At the DFT (PBEsol) level, LaAl2Si2 (P-3m1) shows a phonon-limited resistivity at 300 K along the best direction of 14.06 μΩ cm, a ratio of the highest to the lowest resistivity by direction of 4.70, a phonon-limited resistivity at 77 K by Ziman's formula of 2.57 μΩ cm, a rise of the phonon-limited resistivity with temperature at 300 K of 0.38 % per K, a Drude lifetime of the electrons at 300 K of 13.5 fs and a plasma energy in PBEsol of 4.37 eV.